Simulation summary

## InGaZnO4 (amorphous, low density, 5.24 g/cm³), In atom (neighbours O at 2.10, 2.10, 2.11, 2.18 and 2.19 Å; nearest metal Zn at 2.96 Å), defect-free, melt-quenched sample 8
HSE06 ΔSCF on r2SCAN geometries results
remark: not checked against measurements; a learned potential made the glass
core-level In 3d binding-energy shift (relative to its element's mean in the defect-free film): -0.39 eV